anatase titanium dioxide [I4_1/amd], substitutional Ag impurity at the Ti site, 1 of 10 replaced
functional: GW (G₀W₀@HSE06)
calculated ε(lowest unoccupied) − ε(highest occupied): 1.953 eV

CaInVF6 [P312], neutral F interstitial, 27-atom cell
functional: HSE06
calculated ε(lowest unoccupied) − ε(highest occupied): 0.000 eV
total magnetic moment per cell: 5 μ_B
max. atomic spin moment ms: 1.469 μ_B

InCuBrI3 [P1], substitutional Se impurity at the I site (site 3 of 3), 1 of 15 replaced
functional: DD-RSH-CAM
calculated ε(lowest unoccupied) − ε(highest occupied): 3.901 eV
total magnetic moment per cell: 1 μ_B
max. atomic spin moment ms: 0.803 μ_B

In2CuLiS4 [I-4], substitutional Ni impurity at the Cu site, 1 of 4 replaced
functional: optB88-vdW
calculated ε(lowest unoccupied) − ε(highest occupied): 0.000 eV

Ga4In3AsSb6 [Cm]
functional: HISS
calculated ε(lowest unoccupied) − ε(highest occupied): 0.000 eV

Pb6SnS7 [Immm], As substituting for S (site 4 of 4), 1 in 14
functional: HSE06
calculated ε(lowest unoccupied) − ε(highest occupied): 0.000 eV

BiCoTlCl6 [P312], substitutional Br impurity at the Cl site, 1 of 18 replaced
functional: PBEsol
calculated ε(lowest unoccupied) − ε(highest occupied): 0.212 eV

γ-gallium selenide, substitutional In impurity at the Se site (site 2 of 2), 1 of 14 replaced
functional: rVV10
calculated ε(lowest unoccupied) − ε(highest occupied): 0.000 eV

W2AgYO8 [C2/m], neutral vacancy on the O sublattice (site 4 of 5), simulation box of 24 atoms
functional: RS-DDH
calculated ε(lowest unoccupied) − ε(highest occupied): 2.241 eV
total magnetic moment per cell: 2 μ_B
max. atomic spin moment ms: 0.627 μ_B

enargite-type copper selenophosphate, substitutional Hg impurity at the Cu site (site 1 of 2), 16.7% Hg-doped
functional: PBEsol
calculated ε(lowest unoccupied) − ε(highest occupied): 0.000 eV

beta-molybdenum disilicide, substitutional Cd impurity at the Mo site, 1 of 9 replaced
functional: TPSS
calculated ε(lowest unoccupied) − ε(highest occupied): 0.000 eV

BaPdTe [P63/mmc], neutral Pd vacancy, 24-atom cell
functional: SOGGA
calculated ε(lowest unoccupied) − ε(highest occupied): 0.054 eV

CaAuP [P63/mmc], As substituting for P, 1 in 8
functional: MS2
calculated ε(lowest unoccupied) − ε(highest occupied): 0.000 eV

HgAsP [P3m1], Sb substituting for P, 1 in 9
functional: r2SCAN+D3(BJ)
calculated ε(lowest unoccupied) − ε(highest occupied): 0.163 eV

WMo3Se8 [Imm2], neutral Mo interstitial, 24-atom cell
functional: GFN1-xTB (tight binding)
calculated ε(lowest unoccupied) − ε(highest occupied): 0.000 eV

magnesium orthovanadate [Cmce], substitutional Pt impurity at the Mg site (site 1 of 2), 1 of 6 replaced
functional: HISS
calculated ε(lowest unoccupied) − ε(highest occupied): 2.207 eV

CdNiF6 [R-3], neutral Ni interstitial, simulation box of 32 atoms
functional: HSE06
calculated ε(lowest unoccupied) − ε(highest occupied): 0.480 eV
total magnetic moment per cell: 4 μ_B
max. atomic spin moment ms: 1.752 μ_B

RuAsP [P2/m], neutral As-on-Ru antisite (next to 2 As and 4 P), 24-atom cell
functional: r2SCAN
calculated ε(lowest unoccupied) − ε(highest occupied): 0.000 eV

TiMg6O8 [Fm-3m], substitutional Ga impurity at the Mg site, 16.7% Ga-doped
functional: WC
calculated ε(lowest unoccupied) − ε(highest occupied): 0.000 eV

In3N2P [Cc]
functional: BEEF-vdW
calculated ε(lowest unoccupied) − ε(highest occupied): 0.000 eV

Sn5Ge3Si4 [P3m1], neutral Ge-on-Si antisite (site 1 of 4), 36-atom cell
functional: PBEsol
calculated ε(lowest unoccupied) − ε(highest occupied): 0.000 eV

chalcopyrite CdGeAs2 [I-42d], Ru substituting for Ge, 25% Ru
functional: LDA
calculated ε(lowest unoccupied) − ε(highest occupied): 0.016 eV

Cu3AsS4 [Pmn21], Te substituting for S (site 2 of 3), 1 in 16
functional: HSE06
remark: doubtful: the result may owe much to the strain of another method's geometry
calculated ε(lowest unoccupied) − ε(highest occupied): 0.692 eV

Mg2NaCsSb2 [P4mm], substitutional Sn impurity at the Sb site (site 2 of 2), 1 of 8 replaced
functional: HISS
calculated ε(lowest unoccupied) − ε(highest occupied): 0.000 eV
max. atomic spin moment ms: 0.285 μ_B